Calculated properties

LDA gives Zn substituting for Ag (site 2 of 2) in 4H-Ag [P63/mmc] (1 in 36) a density of states within about 0.4 eV of the Fermi level of 0.262 states/eV per atom.
rev-vdW-DF2 predicts that the neutral point defect v(Pd) (14-fold site) in tetragonal La2Pd5Ge2 (lanthanum palladium germanide) [P4/mmm, no. 123] (36-site supercell) has a density of states within about 0.4 eV of the Fermi level of 0.506 states/eV per atom.
HSE predicts that the neutral point defect B(Ni) in trigonal LaNi3GaB (lanthanum nickel gallium boride) [P-31m, no. 162] (36-site supercell) has a density of states within about 0.4 eV of the Fermi level of 0.453 states/eV per atom.
GGA-PBEsol gives FeCoPd6 [P4/mmm] a density of states within about 0.4 eV of the Fermi level of 1.225 states/eV per atom, a spin polarisation near the Fermi level of -54.07 % and a largest spin moment on one atom of 3.207 μB.
HSE predicts that the point defect Sb(Nb) in L12 NbRh3 (25% Sb-doped) has a density of states within about 0.4 eV of the Fermi level of 0.430 states/eV per atom.
GGA-PBEsol predicts that Sc3Au2Al3Zn [Cm] has a density of states within about 0.4 eV of the Fermi level of 0.594 states/eV per atom.
HISS gives the point defect Au(Fe) in CuAl2-type Fe2B (site fraction 1/16) a density of states within about 0.4 eV of the Fermi level of 0.245 states/eV per atom, a spin polarisation near the Fermi level of -4.49 %, a net spin moment of the cell of 39.6 μB and a largest spin moment on one atom of 3.010 μB.
r²SCAN gives the point defect Ge(O) (next to 2 Mg and 2 Mo) in majindeite (Mg2Mo3O8) (site fraction 1/16) (remark: doubtful: the cell's symmetry or starting geometry may have kept it from a lower structure) a density of states within about 0.4 eV of the Fermi level of 0.235 states/eV per atom.
r²SCAN predicts that a neutral Cu vacancy (site 3 of 4) in Cu8In3Sn [P3m1] (36-atom cell) has a density of states within about 0.4 eV of the Fermi level of 0.263 states/eV per atom.
MS0 gives Nb substituting for Pt in PtTe2 [P-3m1] (5.56% Nb) a density of states within about 0.4 eV of the Fermi level of 0.426 states/eV per atom.
GGA-PBEsol predicts that hexagonal Y-Ni compound Y8Ni [P-62m, no. 189] has a density of states within about 0.4 eV of the Fermi level of 1.230 states/eV per atom, a shear modulus (Hill average) of 25.99 GPa, a Young's modulus (Hill average) of 65.89 GPa, an elastic constant C11 of 75.27 GPa, an elastic constant C12 of 31.72 GPa and an elastic constant C13 of 31.90 GPa.
HSE gives Sb substituting for Ru in B2 RuAl [Pm-3m] (1 in 16) a density of states within about 0.4 eV of the Fermi level of 0.405 states/eV per atom.
HSE predicts that cubic Ba4ScNb3O12 (barium scandium niobium oxide) [Im-3m, no. 229] has a density of states within about 0.4 eV of the Fermi level of 0.231 states/eV per atom.
r²SCAN gives a neutral In vacancy (site 2 of 6) in In6P2As3Sb [P3m1] (36-atom cell) a density of states within about 0.4 eV of the Fermi level of 0.501 states/eV per atom.
HSE predicts that cubic La-Sc-Al compound LaScAl2 [Fm-3m, no. 225] has a density of states within about 0.4 eV of the Fermi level of 0.345 states/eV per atom.
r²SCAN predicts that Y6Cu18ZnGa11 [R32] has a density of states within about 0.4 eV of the Fermi level of 0.437 states/eV per atom.
HSE gives orthorhombic Pt5NiAs (platinum nickel arsenide) [Pmmm, no. 47] (remark: doubtful: the run may have ended in a false, metastable or unconverged electronic or spin state) a density of states within about 0.4 eV of the Fermi level of 0.370 states/eV per atom and a largest spin moment on one atom of 1.572 μB.
mBEEF predicts that tetragonal Sc2NiPtCu2Sn2 [P-4m2, no. 115] has a density of states within about 0.4 eV of the Fermi level of 0.355 states/eV per atom.
optB88-vdW gives Ni2SnAs [Pmmn] a density of states within about 0.4 eV of the Fermi level of 0.529 states/eV per atom.
MS1 gives a neutral Ga-on-Zr antisite (8-fold site) in Zr3Ru4Ga [P4/mmm] (32-atom cell) a density of states within about 0.4 eV of the Fermi level of 0.331 states/eV per atom.
optB88-vdW predicts that hexagonal Sc-Pt-Zn compound ScPt2Zn [P63/mmc, no. 194] has a density of states within about 0.4 eV of the Fermi level of 0.414 states/eV per atom.
r²SCAN predicts that LaYAgAl [F-43m] has a density of states within about 0.4 eV of the Fermi level of 0.760 states/eV per atom.
AM05 gives monoclinic Y-Au-Bi compound YAuBi2 [C2/m, no. 12] a density of states within about 0.4 eV of the Fermi level of 0.435 states/eV per atom.
GGA-PBEsol predicts that rhombohedral LaW8C9 (lanthanum tungsten carbide) [R3m, no. 160] (pair in the far arrangement) has a density of states within about 0.4 eV of the Fermi level of 0.359 states/eV per atom.
vdW-DF2 predicts that Sb substituting for Ge in Mg3IrGa3Ge2 [P31m] (1 in 6) has a density of states within about 0.4 eV of the Fermi level of 0.317 states/eV per atom.
r2SCAN+SOC gives the point defect Si(C) (site 1 of 2) in trigonal Ta3Nb4C2N5 [P3m1, no. 156] (16.7% Si-doped) a density of states within about 0.4 eV of the Fermi level of 0.397 states/eV per atom.
GGA-PBEsol predicts that the point defect Sc(Ti) in tetragonal Ti-Ni-Zn-Al compound TiNi2ZnAl4 [I4/mmm, no. 139] (site fraction 1/4) (remark: doubtful: it relaxed to a cell whose proportions differ from the given one's by over 8%) has a density of states within about 0.4 eV of the Fermi level of 0.439 states/eV per atom.
GGA-PBEsol predicts that hexagonal YHf3N4 (yttrium hafnium nitride) [P63/mmc, no. 194] has a density of states within about 0.4 eV of the Fermi level of 0.276 states/eV per atom.
HISS predicts that monoclinic Zr-Al-Fe-Au compound Zr2AlFe7Au2 [Pm, no. 6] (pair in the far arrangement) (remark: doubtful: the cells may be in different spin or electronic states, so their differences needn't come from the stated change) has a density of states within about 0.4 eV of the Fermi level of 0.351 states/eV per atom, a spin polarisation near the Fermi level of -17.11 %, a net spin moment of the cell of 35.6 μB and a largest spin moment on one atom of 3.118 μB.
r²SCAN gives a neutral Zr vacancy (13-fold site) in Zr4Zn2In5 [P2/m] (33-atom cell) a density of states within about 0.4 eV of the Fermi level of 0.486 states/eV per atom.
vdW-DF2 predicts that cubic Pt-Cu compound Pt7Cu [Fm-3m, no. 225] has a density of states within about 0.4 eV of the Fermi level of 1.156 states/eV per atom.
rev-vdW-DF2 predicts that the neutral point defect W(Ge) in cubic W3Ge (tungsten germanide) [Pm-3n, no. 223] (32-site supercell) has a density of states within about 0.4 eV of the Fermi level of 0.525 states/eV per atom.